Computed values

Task: estimate the r2SCAN, for the best-conducting or the mean polarisation result for CaMgAl in P-62m.
Answer: energy of the lowest plasmon for the best-conducting or the mean polarisation 11.52 eV

Task: estimate the r2SCAN, for the best-conducting or the mean polarisation result for SrPa2Pt3P3 in P-6m2 (wavelength: 633, thickness: 10).
Answer: energy of the lowest plasmon for the best-conducting or the mean polarisation 15.90 eV

Task: estimate the r2SCAN, for the best-conducting or the mean polarisation result for HfB12 in Fm-3m (wavelength: 633, thickness: 10).
Answer: energy of the lowest plasmon for the best-conducting or the mean polarisation 2.06 eV

Task: estimate the r2SCAN, for the best-conducting or the mean polarisation result for In3NbMo2S6 in P-62m.
Answer: energy of the lowest plasmon for the best-conducting or the mean polarisation 8.94 eV

Q: What does r2SCAN+rVV10, for the best-conducting or the mean polarisation give for I in Cmcm?
A: The energy of the lowest plasmon for the best-conducting or the mean polarisation is 5.19 eV.

Q: What does r2SCAN, for the best-conducting or the mean polarisation give for BaCu2As2 in P4/nmm (remark: above a zero of ε1 at 1.97 eV that is too damped to count)?
A: The energy of the lowest plasmon for the best-conducting or the mean polarisation is 13.01 eV.

Q: What does r2SCAN+rVV10, for the best-conducting or the mean polarisation give for Ba3Mg2Au2Te2 in R-3m (wavelength: 450, thickness: 10)?
A: The energy of the lowest plasmon for the best-conducting or the mean polarisation is 1.82 eV and the photon energy at which transitions between bands give an ε2 of 1 for the best-conducting or the mean polarisation is 0.38 eV.

Task: estimate the r2SCAN, for the best-conducting or the mean polarisation result for SrPdAl2 in Cmcm.
Answer: energy of the lowest plasmon for the best-conducting or the mean polarisation 12.34 eV

Task: estimate the r2SCAN, for the best-conducting or the mean polarisation result for Pt2ZnGe2 in P-3m1 (remark: above a zero of ε1 at 1.20 eV that is too damped to count).
Answer: energy of the lowest plasmon for the best-conducting or the mean polarisation 15.02 eV

Q: What does r2SCAN, for the best-conducting or the mean polarisation give for SrRh4Ga6 in P-6m2?
A: The energy of the lowest plasmon for the best-conducting or the mean polarisation is 14.50 eV.

Task: estimate the r2SCAN+rVV10, for the best-conducting or the mean polarisation result for Ca2In in Pnma (remark: above a zero of ε1 at 0.79 eV that is too damped to count).
Answer: energy of the lowest plasmon for the best-conducting or the mean polarisation 10.82 eV

Task: estimate the r2SCAN, for the best-conducting or the mean polarisation result for LiSrHg2 in Fm-3m (remark: above a zero of ε1 at 3.20 eV that is too damped to count).
Answer: energy of the lowest plasmon for the best-conducting or the mean polarisation 6.64 eV

Q: What does PBEsol, for the best-conducting or the mean polarisation give for SrPd2As2 in I4/mmm (wavelength: 633, thickness: 10)?
A: The energy of the lowest plasmon for the best-conducting or the mean polarisation is 3.31 eV.

Q: What does r2SCAN+rVV10, for the best-conducting or the mean polarisation give for HfGeSe in P4/nmm?
A: The energy of the lowest plasmon for the best-conducting or the mean polarisation is 20.40 eV.

Q: What does PBE, for the best-conducting or the mean polarisation give for YPt2Al2 in I4/mmm (wavelength: 633, thickness: 10)?
A: The energy of the lowest plasmon for the best-conducting or the mean polarisation is 15.26 eV.

Q: What does r2SCAN, for the best-conducting or the mean polarisation give for LuIr2Ge2 in I4/mmm (remark: above a zero of ε1 at 2.45 eV that is too damped to count)?
A: The energy of the lowest plasmon for the best-conducting or the mean polarisation is 16.63 eV.